Simulation summary

1. Zr2Nb2Pd [I4/mmm, No. 139]: DFT-r2SCAN bandwidth of hyperbolic dispersion 0.00 eV, mean imaginary part of the interband dielectric function from 800 to 2500 nm 51
2. Ir (iridium) [P4_2/mnm, No. 136]: DFT-r2SCAN bandwidth of hyperbolic dispersion 0.00 eV, mean imaginary part of the interband dielectric function from 800 to 2500 nm 84